## Mg4Pt2InAl (P-6m2)
r2SCAN results
minimum Pt–Al interatomic distance: 2.60 angstrom
minimum Pt–In interatomic distance: 2.60 angstrom
minimum Mg–Pt interatomic distance: 2.77 angstrom

## Y7Pd2Zn (P4/mbm)
r2SCAN results
minimum Y–Pd interatomic distance: 2.90 angstrom
minimum Y–Zn interatomic distance: 3.11 angstrom

## RbNdSi(CN2)4 (I-4)
r2SCAN results
minimum C–N interatomic distance: 1.18 angstrom
minimum Si–N interatomic distance: 1.71 angstrom
minimum Nd–N interatomic distance: 2.49 angstrom
minimum Rb–C interatomic distance: 3.32 angstrom

## AgCuBr3 (C2/c)
r2SCAN+U+rVV10 results
minimum Cu–Br interatomic distance: 2.36 angstrom
minimum Ag–Br interatomic distance: 2.60 angstrom

## TiNbCo4 (F-43m)
r2SCAN results
nearest-neighbour Co–Co distance: 2.38 angstrom
minimum Nb–Co interatomic distance: 2.79 angstrom
minimum Ti–Co interatomic distance: 2.79 angstrom

## CuZnF4 (Cmmm)
r2SCAN results
minimum Cu–F interatomic distance: 1.89 angstrom
minimum Zn–F interatomic distance: 1.96 angstrom

## Ba2Se3S (P1)
r2SCAN+rVV10 results
minimum Se–S interatomic distance: 2.27 angstrom
nearest-neighbour Se–Se distance: 2.42 angstrom
minimum Ba–Se interatomic distance: 3.22 angstrom
minimum Ba–S interatomic distance: 3.23 angstrom

## FeRh4Zn2Sn (P4/mmm)
r2SCAN results
minimum Fe–Rh interatomic distance: 2.61 angstrom
minimum Rh–Zn interatomic distance: 2.61 angstrom
minimum Rh–Sn interatomic distance: 2.66 angstrom

## SrMg4Ga (Cmcm)
r2SCAN results
minimum Mg–Ga interatomic distance: 2.78 angstrom
nearest-neighbour Mg–Mg distance: 2.94 angstrom
minimum Sr–Ga interatomic distance: 3.32 angstrom

## LaEuPd2As2 (P-3m1)
r2SCAN results
minimum Pd–As interatomic distance: 2.51 angstrom
minimum Eu–Pd interatomic distance: 3.22 angstrom
minimum La–As interatomic distance: 3.22 angstrom

## TlCrSnCl6 (P312)
r2SCAN+U+rVV10 results
minimum Cr–Cl interatomic distance: 2.37 angstrom
minimum Sn–Cl interatomic distance: 2.83 angstrom
minimum Tl–Cl interatomic distance: 3.13 angstrom

## TiCoNiIn (F-43m)
r2SCAN results
minimum Co–In interatomic distance: 2.64 angstrom
minimum Ti–Co interatomic distance: 2.64 angstrom
minimum Ti–Ni interatomic distance: 2.64 angstrom